La2Au3Al4Sn (P-4m2) by r2SCAN meta-GGA -> nearest neighbours (Au–Al) 2.48 Å, nearest neighbours (Al–Sn) 2.72 Å, nearest neighbours (La–Al) 3.37 Å
AuGa₂Zn (No. 11) by r2SCAN meta-GGA -> nearest neighbours (Ga–Ga) 2.51 Å, nearest neighbours (Au–Zn) 2.58 Å
CdO₆PdTe (No. 163) by r2SCAN meta-GGA -> nearest neighbours (Te–O) 1.94 Å, nearest neighbours (Pd–O) 1.99 Å, nearest neighbours (Cd–O) 2.31 Å
N₂O₅Zr₄ (No. 1) by r2SCAN meta-GGA -> nearest neighbours (Zr–N) 2.09 Å, nearest neighbours (Zr–O) 2.10 Å
AuSnY₂ (No. 38) by r2SCAN meta-GGA -> nearest neighbours (Au–Sn) 2.93 Å, nearest neighbours (Y–Au) 2.99 Å
AuGa₃Y₂ (No. 69) by r2SCAN meta-GGA -> nearest neighbours (Ga–Ga) 2.47 Å, nearest neighbours (Au–Ga) 2.55 Å, nearest neighbours (Y–Ga) 3.13 Å, nearest neighbours (Y–Au) 3.14 Å
Cs3CaZn2F9 (P-3m1) by r2SCAN meta-GGA -> nearest neighbours (Zn–F) 2.06 Å, nearest neighbours (Ca–F) 2.28 Å, nearest neighbours (Cs–F) 3.02 Å
Ca₃Cu₂Ga₄ (No. 12) by r2SCAN meta-GGA -> nearest neighbours (Cu–Ga) 2.52 Å, nearest neighbours (Ca–Ga) 3.00 Å
La5Bi4Te (Immm) by r2SCAN+rVV10 -> nearest neighbours (La–Bi) 3.27 Å, nearest neighbours (La–Te) 3.30 Å
ClK₇N₁₂ (No. 148) by r2SCAN meta-GGA -> nearest neighbours (N–N) 1.17 Å, nearest neighbours (K–N) 2.68 Å, nearest neighbours (K–Cl) 3.03 Å
LiPaRb₂Te₄ (No. 10) by r2SCAN+rVV10 -> nearest neighbours (Pa–Te) 2.93 Å, nearest neighbours (Li–Te) 3.05 Å, nearest neighbours (Rb–Te) 3.57 Å
Cd₂K₃O₆Rh (No. 12) by r2SCAN meta-GGA -> nearest neighbours (Rh–O) 2.00 Å, nearest neighbours (Cd–O) 2.33 Å, nearest neighbours (K–O) 2.61 Å
FeIn₂La₆ (No. 189) by r2SCAN meta-GGA -> nearest neighbours (La–Fe) 3.01 Å, nearest neighbours (La–In) 3.36 Å
FeCo2Ni5 (Pbam) by r2SCAN meta-GGA -> nearest neighbours (Co–Ni) 2.45 Å, nearest neighbours (Ni–Ni) 2.45 Å, nearest neighbours (Fe–Co) 2.47 Å
CeTe₆Tl₃U₂ (No. 12) by r2SCAN+rVV10 -> nearest neighbours (U–Te) 3.17 Å, nearest neighbours (Ce–Te) 3.20 Å, nearest neighbours (Tl–Te) 3.44 Å
Ag₂Ga₂Y (No. 139) by r2SCAN meta-GGA -> nearest neighbours (Ga–Ga) 2.39 Å, nearest neighbours (Ag–Ga) 2.60 Å, nearest neighbours (Y–Ga) 3.24 Å
NiRuSe4 (P21/c) by r2SCAN meta-GGA -> nearest neighbours (Se–Se) 2.42 Å, nearest neighbours (Ru–Se) 2.48 Å, nearest neighbours (Ni–Se) 2.52 Å
AlPd₆Sn₂ (No. 189) by r2SCAN meta-GGA -> nearest neighbours (Pd–Al) 2.48 Å, nearest neighbours (Pd–Sn) 2.66 Å
ClRhS (No. 156) by r2SCAN+rVV10 -> nearest neighbours (Rh–S) 2.29 Å, nearest neighbours (Rh–Cl) 2.51 Å
AlNi₆Sb (No. 123) by r2SCAN meta-GGA -> nearest neighbours (Ni–Al) 2.49 Å, nearest neighbours (Ni–Ni) 2.49 Å, nearest neighbours (Ni–Sb) 2.56 Å
AuFRb₂ (No. 62) by r2SCAN+rVV10 -> nearest neighbours (Rb–F) 2.67 Å, nearest neighbours (Rb–Au) 3.45 Å
At₆Cs₂NaPu (No. 225) by r2SCAN+rVV10 -> nearest neighbours (Na–At) 3.13 Å, nearest neighbours (Pu–At) 3.15 Å, nearest neighbours (Cs–At) 4.44 Å
InRu₃Zr₂ (No. 123) by r2SCAN meta-GGA -> nearest neighbours (Zr–Ru) 2.76 Å, nearest neighbours (Ru–In) 2.82 Å
La₂Ni₂Zn (No. 71) by r2SCAN meta-GGA -> nearest neighbours (Ni–Zn) 2.59 Å, nearest neighbours (La–Ni) 2.89 Å
Er4Pt9Al24 (P-1) by r2SCAN meta-GGA -> nearest neighbours (Pt–Al) 2.49 Å, nearest neighbours (Er–Al) 3.05 Å
GaMg₂Ru (No. 194) by r2SCAN meta-GGA -> nearest neighbours (Ru–Ga) 2.50 Å, nearest neighbours (Mg–Ru) 2.86 Å
Al₂CuNiRh₄ (No. 123) by r2SCAN meta-GGA -> nearest neighbours (Ni–Rh) 2.55 Å, nearest neighbours (Rh–Al) 2.55 Å, nearest neighbours (Rh–Cu) 2.57 Å
MgTi2O5 (C2/c) by r2SCAN meta-GGA -> nearest neighbours (Ti–O) 1.81 Å, nearest neighbours (Mg–O) 2.07 Å
Ga₂Pt₇Sr₃ (No. 166) by r2SCAN meta-GGA -> nearest neighbours (Pt–Ga) 2.53 Å, nearest neighbours (Pt–Pt) 2.78 Å, nearest neighbours (Sr–Ga) 3.25 Å, nearest neighbours (Sr–Pt) 3.25 Å
As₄La₅N (No. 79) by r2SCAN+rVV10 -> nearest neighbours (La–N) 2.33 Å, nearest neighbours (La–As) 3.00 Å
B₂Ru₃Tb (No. 191) by r2SCAN meta-GGA -> nearest neighbours (Ru–B) 2.19 Å, nearest neighbours (Tb–Tb) 3.02 Å
La₃Mg₄Rh₄ (No. 71) by r2SCAN meta-GGA -> nearest neighbours (Mg–Rh) 2.68 Å, nearest neighbours (La–Rh) 2.95 Å